DFT results

At the HSE06 level, an Y atom occupying a Ca lattice site (Y_{Ca}) in tetragonal Sr₄CaO₅ (I4/m, No. 87) (1 in every 4 substituted) shows a theoretical widest gap near the Fermi level of 4.748 eV and a theoretical gap between filled and empty levels of 0.000 eV.
According to HSE06, monoclinic In₄AlN₅ (Cm, No. 8) has a shortest distance between two atoms of 1.894 Å.